Simulation summary

According to DFT (r2SCAN), hexagonal HfMoN (space group P-62m, #189) has a magnetization M of 0.00 Bohr magnetons per atom.
According to hybrid DFT (HSE06), tetragonal ScAl3N4 (space group I-42m, #121) has a magnetization M of 0.00 Bohr magnetons per atom.
According to HSE06+D3, monoclinic In2Se5 (space group C2/c, #15) has a magnetization M of 0.00 Bohr magnetons per atom.
At the HSEsol level, Ge(TeO3)2 (space group P21/c) shows a magnetization M of 0.00 Bohr magnetons per atom.
At the r2SCAN+rVV10 level, tetragonal Zn2InPN4 (space group I-4, #82) shows a magnetization M of 0.00 Bohr magnetons per atom.
According to HSE06+D3, rhombohedral SnGe4Te4Se (space group R3m, #160) has a magnetization M of 0.00 Bohr magnetons per atom.
At the hybrid DFT (HSE06) level, tetragonal CsCd4As3 (space group P4/mmm, #123) shows a magnetization M of 0.00 Bohr magnetons per atom.
At the DFT (r2SCAN) level, tetragonal RuRh2 (space group I4/mmm, #139) shows a magnetization M of 0.00 Bohr magnetons per atom.
At the DFT (r2SCAN) level, Zn4OS3 (space group P-43m) shows a magnetization M of 0.00 Bohr magnetons per atom.
At the r2SCAN+rVV10 level, Nd2Er3Te6 (space group C2/m) (remark: 4f moments left out) shows a magnetization M of 0.00 Bohr magnetons per atom.
According to HSE06+D3, rhombohedral HgGa4As4Se (space group R3m, #160) has a magnetization M of 0.00 Bohr magnetons per atom.
According to DFT (r2SCAN), tetragonal Pt2AgGa (space group P4/mmm, #123) has a magnetization M of 0.00 Bohr magnetons per atom.